[DFT (r2SCAN)] Na at the Σ9 symmetric tilt boundary with GB plane (114) and tilt axis [1-10] in bcc Mo, one impurity atom per 0.84 nm² (remark: only its sign was checked against measurements): Rice-Wang change in the work of separation per solute atom (negative if embrittling) (solute at its most stable site on either fracture surface) = -2.48 eV, change in the work of separation per area (solute at its most stable site on either fracture surface) = -0.47 J/m²